First-principles data

HSE run on NaMnSi2O6 pyroxene finished: redshift of the HSE06 gap Eg upon FM alignment of the moments = 0.15 eV, HSE06 band gap Eg for ferromagnetic ordering = 2.95 eV
HSE run on K2FeF5 (P4/mmm) finished: redshift of the HSE06 gap Eg upon FM alignment of the moments = 0.25 eV, HSE06 band gap Eg for ferromagnetic ordering = 4.43 eV
HSE run on NaFe(SeO4)2 (C2/m, #12) finished: redshift of the HSE06 gap Eg upon FM alignment of the moments = 0.36 eV, HSE06 band gap Eg for ferromagnetic ordering = 3.27 eV
HSE run on iron trifluoride (R-3, #148) finished: redshift of the HSE06 gap Eg upon FM alignment of the moments = 0.41 eV, HSE06 band gap Eg for ferromagnetic ordering = 4.79 eV
HSE run on post-perovskite sodium nickel fluoride finished: redshift of the HSE06 gap Eg upon FM alignment of the moments = 0.19 eV, HSE06 band gap Eg for ferromagnetic ordering = 6.10 eV
HSE run on cesium lithium iron fluoride CsLi2FeF6 (Immm, #71) finished: redshift of the HSE06 gap Eg upon FM alignment of the moments = 0.26 eV, HSE06 band gap Eg for ferromagnetic ordering = 5.25 eV
HSE run on spinel CdFe2O4 (Fd-3m) finished: redshift of the HSE06 gap Eg upon FM alignment of the moments = 0.85 eV, HSE06 band gap Eg for ferromagnetic ordering = 2.54 eV
HSE run on rubidium potassium chromium fluoride Rb2KCrF6 (Fm-3m, #225) finished: redshift of the HSE06 gap Eg upon FM alignment of the moments = 0.04 eV, HSE06 band gap Eg for ferromagnetic ordering = 6.02 eV
HSE run on chromium antimonate (Cmmm, #65) finished: redshift of the HSE06 gap Eg upon FM alignment of the moments = 0.44 eV, HSE06 band gap Eg for ferromagnetic ordering = 2.54 eV
HSE run on mercury manganese fluoride HgMnF6 (R-3, #148) finished: redshift of the HSE06 gap Eg upon FM alignment of the moments = 0.13 eV, HSE06 band gap Eg for ferromagnetic ordering = 4.36 eV
HSE run on calcium nickel fluoride CaNiF5 (C2/c, #15) finished: redshift of the HSE06 gap Eg upon FM alignment of the moments = 0.72 eV, HSE06 band gap Eg for ferromagnetic ordering = 2.73 eV
HSE run on RbMnF5 (P4/m) finished: redshift of the HSE06 gap Eg upon FM alignment of the moments = 0.90 eV, HSE06 band gap Eg for ferromagnetic ordering = 2.98 eV
HSE run on Cr(SeO4)F (C2/c, #15) finished: redshift of the HSE06 gap Eg upon FM alignment of the moments = 0.53 eV, HSE06 band gap Eg for ferromagnetic ordering = 3.83 eV
HSE run on cesium chromium fluoride CsCrF3 (I4/mcm, #140) finished: redshift of the HSE06 gap Eg upon FM alignment of the moments = 0.73 eV, HSE06 band gap Eg for ferromagnetic ordering = 3.62 eV
HSE run on thallium zinc chromium fluoride Tl2ZnCrF6 (P4/mmm, #123) finished: redshift of the HSE06 gap Eg upon FM alignment of the moments = 0.36 eV, HSE06 band gap Eg for ferromagnetic ordering = 2.96 eV
HSE run on manganese bromide (R-3m, #166) finished: redshift of the HSE06 gap Eg upon FM alignment of the moments = 0.60 eV, HSE06 band gap Eg for ferromagnetic ordering = 3.88 eV